| Formula | Space group | Functional | Interband ε2 (3 eV) | Interband ε2 (5 eV) |
|---|---|---|---|---|
| YScMn2Si2 | P4mm, no. 99 | DFT (r2SCAN) | 12 | 8.6 |